YMgAu (space group P-62m); DFT-r2SCAN; DOS(E_F) (with SOC): 0.67 per eV per atom
Ni3Pt4Cu (space group Pmma); DFT-r2SCAN; DOS(E_F) (with SOC): 0.89 per eV per atom; SOC-corrected cohesive energy: 4.87 eV/atom